bare W(110), MoCl5 adsorbed on a full inhibitor layer of butylsilane (bound by SiH3(nBu) → SiC4H11* + ½ H2; 4.7 per nm²), less one molecule per cell,, 1.48 nm² cell / r²SCAN+rVV10 (remark: not checked against measurements; the adsorbed precursor is ionized, so this holds only at about one per cell; the reference layer relaxed to a lower form) / adsorption energy of the intact molecule, negative when bound: -1.99 eV
TiN(111), with a full layer of O in the places of the next N, and H on one O in three, carrying the product of O-H* + Ru(acac)2(CO)2 → O-Ru(acac)(CO)2* + Hacac, H2 adsorbed, 1.62 nm² supercell, gas pressure 10 Pa / transition-state theory on optB88-vdW//r²SCAN+rVV10 (remark: not checked against measurements; the precursor's own reaction is doubtful) / log10 of the equilibrium fractional coverage by the intact molecule at 250 °C, ignoring reactions: -7.7
methyl-terminated amorphous SiO<sub>2</sub> with residual OH (2.8 Si-CH<sub>3</sub> and 1.4 OH per nm²), a model of SiOCH, reaction O-H* + Ir(MeCp)(chd) → O-Ir(chd)* + MeCpH (Ir(MeCp)(chd) = (1,3-cyclohexadiene)(methylcyclopentadienyl)iridium), 1.45 nm² supercell, gas pressure 10 Pa / transition-state theory on r²SCAN+rVV10 (remark: this method missed its lab check on sticking probabilities; one patch of a glass that a learned potential made; the slab may have a lower form) / Arrhenius activation energy at 250 °C, relative to the adsorbed state: 1.43 eV / log10 of the forward prefactor in s⁻¹ at 250 °C, with the adsorbed state as the initial state: 12.7 / log10 of the rate constant from the adsorbed state in s⁻¹ at 250 °C: -1.1 / log10 of the reverse rate constant in s⁻¹ at 250 °C: 7.4 / log10 of the reaction probability at 250 °C: -13.3
clean Cu(111), reaction Ru(EtCp)2 → C14H17Ru* + H* (by C-H scission; Ru(EtCp)2 = bis(ethylcyclopentadienyl)ruthenium) at a full inhibitor layer of 1-hexene (bound by BuCHCH2 → C6H11* + ½ H2; 2.7 per nm²), lateral cell area: 1.48 nm² / r²SCAN+rVV10 (remark: an unconfirmed saddle) / net Bader charge of the reacting Cu atom at the TS: 0.17 e / net Bader charge of the reacting C atom at the TS: -0.18 e / net Bader charge of the reacting H atom at the TS: -0.13 e
amorphous HfO2 with 6.7 OH per nm², reaction C6H6N* + H2O → aniline + OH* at a full inhibitor layer of aniline (bound by aniline + OH* → C6H6N* + H2O; 4.2 per nm²), 1.19 nm² cell / r²SCAN+rVV10 (remark: one patch of a glass that a learned potential made) / H–N separation at the saddle point for the bond that forms: 1.03 Å / O–Hf separation at the saddle point for the bond that forms: 2.76 Å / d<sub>TS</sub>(O–H) of the bond cleaved in the reaction: 1.67 Å / shorter of the two scissile nitrogen–hafnium bond distances at the transition state: 2.92 Å / longer of the two scissile N–Hf bond lengths in the TS geometry: 4.49 Å / lower bound on ν<sub>imag</sub> of the transition state: 79 cm⁻¹
clean Ru(0001), reaction [C4H9S]* + TiBr4 → Br* + [C4H9S]TiBr3 at a full inhibitor layer of butanethiol (bound by BuSH → C4H9S* + ½ H2; 5.7 per nm²), less one molecule per cell,, lateral cell area: 1.57 nm² / r²SCAN+rVV10 (remark: not checked against measurements; from a constrained structure, not a true saddle; the products lie above the transition state; the top may be a constrained point on the way into the layer) / transition-state energy referenced to the reactants at infinite separation: -0.32 eV